Computed values

Zr2CN (R-3m, no. 166) by PBEsol → elastic constant C13 144.3 GPa, elastic constant C33 461.0 GPa, elastic constant C44 195.0 GPa, Poisson's ratio from the Hill-averaged bulk and shear moduli 0.210, longitudinal wave velocity of the polycrystalline aggregate 8.381 km s⁻¹, S-wave velocity of the polycrystalline material 5.077 km s⁻¹
CsRbLi2Te2 (cesium rubidium lithium telluride) (P4mm, no. 99) by SG4 → elastic constant C13 10.99 GPa, elastic constant C33 24.14 GPa, elastic constant C44 7.28 GPa, Poisson's ratio from the Hill-averaged bulk and shear moduli 0.252, longitudinal wave velocity of the polycrystalline aggregate 2.726 km s⁻¹, S-wave velocity of the polycrystalline material 1.569 km s⁻¹
YTaN2 (R-3m) by HSE06 → elastic constant C13 170.4 GPa, elastic constant C33 463.2 GPa, elastic constant C44 187.2 GPa, Poisson's ratio from the Hill-averaged bulk and shear moduli 0.247, longitudinal wave velocity of the polycrystalline aggregate 6.767 km s⁻¹, S-wave velocity of the polycrystalline material 3.922 km s⁻¹
LuZnPO (R-3m) by PBEsol → elastic constant C13 61.20 GPa, elastic constant C33 203.8 GPa, elastic constant C44 58.18 GPa, Poisson's ratio from the Hill-averaged bulk and shear moduli 0.269, longitudinal wave velocity of the polycrystalline aggregate 5.040 km s⁻¹, S-wave velocity of the polycrystalline material 2.835 km s⁻¹
NaHfS2 (sodium hafnium sulfide) (R-3m, no. 166) by PBEsol → elastic constant C13 37.77 GPa, elastic constant C33 98.59 GPa, elastic constant C44 39.26 GPa, orientationally averaged unscreened plasma frequency 4.243 eV, ħω_p,ab 5.090 eV, intraband plasma energy for polarisation parallel to the c axis 1.478 eV
intermetallic MgSc2Ti (P4/mmm, no. 123) by PBEsol → elastic constant C13 49.77 GPa, elastic constant C33 84.68 GPa, elastic constant C44 58.11 GPa, Poisson's ratio from the Hill-averaged bulk and shear moduli 0.262, longitudinal wave velocity of the polycrystalline aggregate 5.823 km s⁻¹, S-wave velocity of the polycrystalline material 3.308 km s⁻¹
intermetallic V2Al (I4/mmm, no. 139) by HSE06 → elastic constant C13 102.6 GPa, elastic constant C33 252.2 GPa, elastic constant C44 123.2 GPa, Poisson's ratio from the Hill-averaged bulk and shear moduli 0.237, longitudinal wave velocity of the polycrystalline aggregate 7.739 km s⁻¹, S-wave velocity of the polycrystalline material 4.543 km s⁻¹
HgSnSe (mercury tin selenide) (P3m1, no. 156) by HSE06 → elastic constant C13 12.65 GPa, elastic constant C33 12.95 GPa, elastic constant C44 4.85 GPa, Poisson's ratio from the Hill-averaged bulk and shear moduli 0.355, longitudinal wave velocity of the polycrystalline aggregate 1.847 km s⁻¹, S-wave velocity of the polycrystalline material 0.876 km s⁻¹
Sc2Tl2SSe3 (P3m1, no. 156) by PBEsol → elastic constant C13 33.00 GPa, elastic constant C33 99.80 GPa, elastic constant C44 29.16 GPa, Poisson's ratio from the Hill-averaged bulk and shear moduli 0.263, longitudinal wave velocity of the polycrystalline aggregate 3.684 km s⁻¹, S-wave velocity of the polycrystalline material 2.088 km s⁻¹
Ca2MgS3 (calcium magnesium sulfide) (P-3m1, no. 164) by vdW-DF3-opt2 → elastic constant C13 40.08 GPa, elastic constant C33 119.0 GPa, elastic constant C44 48.35 GPa, Poisson's ratio from the Hill-averaged bulk and shear moduli 0.232, longitudinal wave velocity of the polycrystalline aggregate 6.802 km s⁻¹, S-wave velocity of the polycrystalline material 4.018 km s⁻¹
intermetallic WRu2Ni (I4/mmm, no. 139) by PBEsol → elastic constant C13 270.0 GPa, elastic constant C33 411.7 GPa, elastic constant C44 186.1 GPa, Poisson's ratio from the Hill-averaged bulk and shear moduli 0.309, longitudinal wave velocity of the polycrystalline aggregate 5.947 km s⁻¹, S-wave velocity of the polycrystalline material 3.126 km s⁻¹
WVN (P3m1) by HSE06 → elastic constant C13 244.3 GPa, elastic constant C33 504.1 GPa, elastic constant C44 122.7 GPa, Poisson's ratio from the Hill-averaged bulk and shear moduli 0.309, longitudinal wave velocity of the polycrystalline aggregate 6.392 km s⁻¹, S-wave velocity of the polycrystalline material 3.357 km s⁻¹
BaMgAu (P-6m2) by PBEsol → elastic constant C13 24.11 GPa, elastic constant C33 33.55 GPa, elastic constant C44 11.78 GPa, orientationally averaged unscreened plasma frequency 4.249 eV, ħω_p,ab 4.622 eV, intraband plasma energy for polarisation parallel to the c axis 3.381 eV
Co4Al3Ge (cobalt aluminum germanide) (P4/mmm, no. 123) by PBEsol → elastic constant C13 153.7 GPa, elastic constant C33 258.3 GPa, elastic constant C44 118.7 GPa, max. atomic spin moment m_s 0.538 μ_B, Poisson's ratio from the Hill-averaged bulk and shear moduli 0.295, longitudinal wave velocity of the polycrystalline aggregate 6.637 km s⁻¹
Ba2Cr2OSe2F2 (I4/mmm, no. 139) by PBEsol (remark: not the ground state) → elastic constant C13 41.01 GPa, elastic constant C33 75.92 GPa, elastic constant C44 33.09 GPa, max. atomic spin moment m_s 3.090 μ_B, Poisson's ratio from the Hill-averaged bulk and shear moduli 0.277, longitudinal wave velocity of the polycrystalline aggregate 4.241 km s⁻¹
intermetallic ZrAgZnIn (P4mm, no. 99) by PBEsol → elastic constant C13 89.68 GPa, elastic constant C33 134.9 GPa, elastic constant C44 61.75 GPa, Poisson's ratio from the Hill-averaged bulk and shear moduli 0.325, longitudinal wave velocity of the polycrystalline aggregate 4.309 km s⁻¹, S-wave velocity of the polycrystalline material 2.196 km s⁻¹
CuGeAsSe (R3m, no. 160) by PBEsol → elastic constant C13 43.34 GPa, elastic constant C33 134.6 GPa, elastic constant C44 28.40 GPa, Poisson's ratio from the Hill-averaged bulk and shear moduli 0.328, longitudinal wave velocity of the polycrystalline aggregate 4.420 km s⁻¹, S-wave velocity of the polycrystalline material 2.238 km s⁻¹
strontium zincate (P3_121, no. 152) by vdW-DF-cx → elastic constant C13 79.59 GPa, elastic constant C33 137.4 GPa, elastic constant C44 28.03 GPa, Poisson's ratio from the Hill-averaged bulk and shear moduli 0.389, longitudinal wave velocity of the polycrystalline aggregate 5.266 km s⁻¹, S-wave velocity of the polycrystalline material 2.247 km s⁻¹
intermetallic TiNi2Cu (I-4m2, no. 119) by PBEsol → elastic constant C13 144.1 GPa, elastic constant C33 295.4 GPa, elastic constant C44 113.8 GPa, orientationally averaged unscreened plasma frequency 4.107 eV, ħω_p,ab 4.420 eV, directionally averaged resistivity–mean free path product 13.65 10⁻¹⁶ Ω m²
K2TeBr4I2 (I4/m, no. 87) by SOGGA11 → elastic constant C13 7.67 GPa, elastic constant C33 14.77 GPa, elastic constant C44 4.36 GPa, Poisson's ratio from the Hill-averaged bulk and shear moduli 0.322, longitudinal wave velocity of the polycrystalline aggregate 2.108 km s⁻¹, S-wave velocity of the polycrystalline material 1.079 km s⁻¹
Sc2VZnN (scandium vanadium zinc nitride) (P4/mmm, no. 123) by PBEsol → elastic constant C13 81.99 GPa, elastic constant C33 329.3 GPa, elastic constant C44 87.69 GPa, max. atomic spin moment m_s 0.879 μ_B, orientationally averaged unscreened plasma frequency 2.848 eV, ħω_p,ab 2.407 eV
BaIrSnO6 (barium iridium tin oxide) (P312, no. 149) by PBEsol (remark: not the ground state) → elastic constant C13 53.89 GPa, elastic constant C33 93.12 GPa, elastic constant C44 32.56 GPa, max. atomic spin moment m_s 1.112 μ_B, Poisson's ratio from the Hill-averaged bulk and shear moduli 0.330, longitudinal wave velocity of the polycrystalline aggregate 4.553 km s⁻¹
intermetallic BaPdSn2 (R-3m, no. 166) by PBEsol → elastic constant C13 36.31 GPa, elastic constant C33 64.52 GPa, elastic constant C44 34.53 GPa, orientationally averaged unscreened plasma frequency 4.115 eV, ħω_p,ab 4.559 eV, intraband plasma energy for polarisation parallel to the c axis 3.039 eV
Ir2InCd (P4/mmm) by PBEsol → elastic constant C13 169.3 GPa, elastic constant C33 241.0 GPa, elastic constant C44 111.8 GPa, Poisson's ratio from the Hill-averaged bulk and shear moduli 0.335, longitudinal wave velocity of the polycrystalline aggregate 4.336 km s⁻¹, S-wave velocity of the polycrystalline material 2.163 km s⁻¹